First-principles data

At the N12 level, LaRhSn in P-62m shows a density of states within about 0.2 eV of the Fermi level of 0.760 states/eV per atom.

At the GGA-PBEsol level, a film, in (010) orientation, of Ru2CuAl3 (about 12 Å thick ({110} on the underlying cubic axes), with Co for the outermost Ru) shows a density of states within about 0.2 eV of the Fermi level of 0.488 states/eV per atom, a spin polarisation near the Fermi level of -2.45 % and a largest spin moment on one atom of 0.462 μB.

According to r²SCAN, monoclinic Sr4Cu2Al3(010) surface in C2/m (8.0 Å film) has a density of states within about 0.2 eV of the Fermi level of 0.614 states/eV per atom.

At the GAM level, tetragonal Co4Cu(101) surface in I4/m (8.9 Å film) shows a density of states within about 0.2 eV of the Fermi level of 1.187 states/eV per atom, a spin polarisation near the Fermi level of -77.85 % and a largest spin moment on one atom of 1.959 μB.

At the GGA-PBEsol level, hexagonal BaSr2Au6(10-10) surface in P6/mmm (14.2 Å film) (remark: doubtful) shows a density of states within about 0.2 eV of the Fermi level of 0.278 states/eV per atom.

At the v2-sregTM level, trigonal LaScPt2Ge2(10-10) surface in P-3m1 (15.1 Å film) shows a density of states within about 0.2 eV of the Fermi level of 0.516 states/eV per atom.

According to r2SCAN+SOC, tetragonal MgPd8 in I4/mmm has a density of states within about 0.2 eV of the Fermi level of 1.160 states/eV per atom.

At the HSE06 level, a film, in (100) orientation, of PtB (about 8 Å thick, with Co for the outermost Pt) shows a density of states within about 0.2 eV of the Fermi level of 0.153 states/eV per atom, a spin polarisation near the Fermi level of -22.78 % and a largest spin moment on one atom of 1.810 μB.

At the r²SCAN level, a (11-20) film of ScMoC2 (about 8 Å thick (on the ordered crystal's own axes), with Hf for the outermost Sc) shows a density of states within about 0.2 eV of the Fermi level of 0.377 states/eV per atom, a spin polarisation near the Fermi level of 33.45 % and a largest spin moment on one atom of 0.839 μB.

According to LDA, tetragonal BaGa(100) surface in I4/mmm (7.3 Å film) has a density of states within about 0.2 eV of the Fermi level of 0.859 states/eV per atom.

At the r²SCAN level, monoclinic Ag2In3 in C2/m shows a density of states within about 0.2 eV of the Fermi level of 0.344 states/eV per atom.

According to HSE06, tetragonal FePt4Ni3(100) surface in I4/mmm (9.5 Å film) has a density of states within about 0.2 eV of the Fermi level of 0.280 states/eV per atom, a spin polarisation near the Fermi level of -34.41 % and a largest spin moment on one atom of 3.731 μB.

According to LDA, the (111) surface of L12 TiAl3 in Pm-3m (11.4 Å film) has a density of states within about 0.2 eV of the Fermi level of 0.386 states/eV per atom.

At the HSE06 level, a film, in (0001) orientation, of Rh2Pd3 (about 11 Å thick ({111} on the underlying cubic axes), with Co for the outermost Rh) shows a density of states within about 0.2 eV of the Fermi level of 0.558 states/eV per atom, a spin polarisation near the Fermi level of -55.77 % and a largest spin moment on one atom of 2.263 μB.

At the HSE06 level, the (101) surface of TiAu2 in I4/mmm (6.3 Å film) shows a density of states within about 0.2 eV of the Fermi level of 0.479 states/eV per atom, a spin polarisation near the Fermi level of 22.12 % and a largest spin moment on one atom of 1.017 μB.

At the r²SCAN level, tetragonal Ru4Ir4Ni(110) surface in I4/mmm (11.3 Å film) shows a density of states within about 0.2 eV of the Fermi level of 1.120 states/eV per atom.